Computed values

## C14H18Br2At2N2 (space group P-1)
DFT (PBEsol) results
remark: doubtful: the cell isn't fully relaxed
electron effective mass: 3.54 m_0

## cubic NaLaRuH6 (space group F-43m)
SCAN+rVV10 results
electron effective mass: 0.75 m_0

## 1T-HfSe2 (space group P-3m1), [1-100] axis strained uniaxially by +4.5%
HSE06+D3 results
electron effective mass: 0.46 m_0

## orthorhombic TeSeO4 (space group Ima2), (100) biaxial strain, ε = -1.5%
DFT (PBEsol) results
electron effective mass: 0.44 m_0